DFT results

ZnCd3Se2Te2 in Cmm2 was studied in GGA-PBEsol, where its lowest Γ-point phonon frequency excluding acoustic modes (imaginary reported as negative) equals 35.56 cm-1, its average κL at 300 K equals 4.018 W m-1 K-1 and its κl,avg (300 K, no isotope scattering) equals 4.069 W m-1 K-1. Ga₂AsSb in #156 (at a pressure of 2 GPa) was studied in PET-OMAD-S (machine-learned potential), where its lowest Γ-point phonon frequency excluding acoustic modes (imaginary reported as negative) equals 32.62 cm-1. Within BLYP, InGaMo₂O₈ in #164 is found to have a lowest Γ-point phonon frequency excluding acoustic modes (imaginary reported as negative) of -39.08 cm-1. Within GGA-PBEsol, wurtzite GaP in #186 (biaxial ε∥ = +1.5%, (112̄0) plane) is found to have a lowest Γ-point phonon frequency excluding acoustic modes (imaginary reported as negative) of 76.64 cm-1. Mg3RhAl3Si2 in P-62m was studied in PET-OMat-S (machine-learned potential), where its lowest Γ-point phonon frequency excluding acoustic modes (imaginary reported as negative) equals 161.3 cm-1. Within r2SCAN+D3(BJ), Rb₂CdF₂Br₂ in #139 (lattice parameters set to Rb₂CdF₂Cl₂ values) is found to have a lowest Γ-point phonon frequency excluding acoustic modes (imaginary reported as negative) of 51.27 cm-1, a mean high-frequency relative permittivity of 2.873, a zero-frequency electronic refractive index (directional average) of 1.695 and a signed birefringence (nε − nω) of 0.090. Within r²SCAN, PbSc2SnO6 in R3 is found to have a lowest Γ-point phonon frequency excluding acoustic modes (imaginary reported as negative) of 83.06 cm-1. YPb₂BiO₆ in #12 was studied in GGA-PBEsol, where its lowest Γ-point phonon frequency excluding acoustic modes (imaginary reported as negative) equals -41.59 cm-1, its mean high-frequency relative permittivity equals 6.385 and its zero-frequency electronic refractive index (directional average) equals 2.527. Within r²SCAN, Na₂CdZrO₄ in #82 is found to have a lowest Γ-point phonon frequency excluding acoustic modes (imaginary reported as negative) of 122.4 cm-1. Within MACE-MPA-0 (machine-learned potential), MgZn₂In₂Se₆ in #1 (biaxial ε∥ = +1%, (100) plane) is found to have a lowest Γ-point phonon frequency excluding acoustic modes (imaginary reported as negative) of 43.06 cm-1. Within SevenNet-l3i5+D3(BJ) (machine-learned potential), stannite-type Cu₂HgSnSe₄ (+1% [110] uniaxial strain) is found to have a lowest Γ-point phonon frequency excluding acoustic modes (imaginary reported as negative) of 28.77 cm-1. InGa₂Te₂Se in #8 was studied in rVV10, where its lowest Γ-point phonon frequency excluding acoustic modes (imaginary reported as negative) equals 32.29 cm-1. Within GGA-PBEsol, Sr₄As₂ClBr in #10 (biaxial ε∥ = -1%, (100) plane) is found to have a lowest Γ-point phonon frequency excluding acoustic modes (imaginary reported as negative) of 54.66 cm-1. Within HSE06+D3(BJ), TiMoS₄ in #160 is found to have a lowest Γ-point phonon frequency excluding acoustic modes (imaginary reported as negative) of 42.51 cm-1. Within PBE0, Ba4N2HCl in R-3m is found to have a lowest Γ-point phonon frequency excluding acoustic modes (imaginary reported as negative) of 25.82 cm-1. Within GGA-PBEsol, ZrCuGe in #189 is found to have a lowest Γ-point phonon frequency excluding acoustic modes (imaginary reported as negative) of 115.3 cm-1, a phonon-limited basal-plane resistivity at 300 K of 274.4 micro-ohm cm, a phonon-limited resistivity along the c axis at 300 K of 58.30 micro-ohm cm, an EPC constant λ of 0.624 and a mean free path le of conduction electrons at 300 K of 2.002 nm. Within HSE, MoAu₅ in #65 (remark: not the ground state) is found to have a lowest Γ-point phonon frequency excluding acoustic modes (imaginary reported as negative) of 66.68 cm-1. Within GGA-PBEsol, Hg₃SeTe₂ in #119 (ε = -2.25% along [100], all other strain components zero) is found to have a lowest Γ-point phonon frequency excluding acoustic modes (imaginary reported as negative) of 14.89 cm-1. Within SevenNet-0 (machine-learned potential), CoIn₂ in #140 is found to have a lowest Γ-point phonon frequency excluding acoustic modes (imaginary reported as negative) of 44.42 cm-1. rock salt InN (sheared by +6.75% between the [110] and [001] axes) was studied in r²SCAN, where its lowest Γ-point phonon frequency excluding acoustic modes (imaginary reported as negative) equals 278.8 cm-1. Within GGA-PBEsol, HfMo₄ in #166 is found to have a lowest Γ-point phonon frequency excluding acoustic modes (imaginary reported as negative) of 165.9 cm-1. Within r²SCAN, SrAg₂PbS₄ in #121 (-0.75% [100] uniaxial strain) is found to have a lowest Γ-point phonon frequency excluding acoustic modes (imaginary reported as negative) of 58.98 cm-1. Ca₃Mg₃Zn₂ in #189 was studied in PET-OMAD-S (machine-learned potential), where its lowest Γ-point phonon frequency excluding acoustic modes (imaginary reported as negative) equals 78.48 cm-1. CrTiWN₃ in #156 was studied in HSE, where its lowest Γ-point phonon frequency excluding acoustic modes (imaginary reported as negative) equals 156.0 cm-1. Zr3VN4 in Pmm2 was studied in GGA-PBEsol, where its lowest Γ-point phonon frequency excluding acoustic modes (imaginary reported as negative) equals 161.6 cm-1, its EPC constant λ equals 0.573 and its mean free path le of conduction electrons at 300 K equals 3.320 nm. Within r²SCAN, Heusler MnNi₂Al is found to have a lowest Γ-point phonon frequency excluding acoustic modes (imaginary reported as negative) of 191.5 cm-1. Within GGA-PBEsol, SrCaHf₂N₄ in #99 (biaxial ε∥ = +1.6%, (001) plane) is found to have a lowest Γ-point phonon frequency excluding acoustic modes (imaginary reported as negative) of -90.40 cm-1, a mean high-frequency relative permittivity of 6.886 and a zero-frequency electronic refractive index (directional average) of 2.624. Within GGA-PBEsol, PbTi₂O₅ in #59 (at a pressure of 3 GPa) is found to have a lowest Γ-point phonon frequency excluding acoustic modes (imaginary reported as negative) of 32.87 cm-1, a mean high-frequency relative permittivity of 6.466 and a zero-frequency electronic refractive index (directional average) of 2.543. Within PET-OMat-S (machine-learned potential), Rh3AsP in I212121 (+2.4% biaxial strain in the (100) plane) is found to have a lowest Γ-point phonon frequency excluding acoustic modes (imaginary reported as negative) of -58.15 cm-1. Within SevenNet-l3i5+D3(BJ) (machine-learned potential), CsTaOBrF₃ in #1 is found to have a lowest Γ-point phonon frequency excluding acoustic modes (imaginary reported as negative) of 47.21 cm-1. Y₃Fe₂Hg in #123 was studied in HISS (remark: not the ground state; doubtful), where its lowest Γ-point phonon frequency excluding acoustic modes (imaginary reported as negative) equals 62.01 cm-1. AsTeS₂ in #1 was studied in rVV10, where its lowest Γ-point phonon frequency excluding acoustic modes (imaginary reported as negative) equals 41.42 cm-1.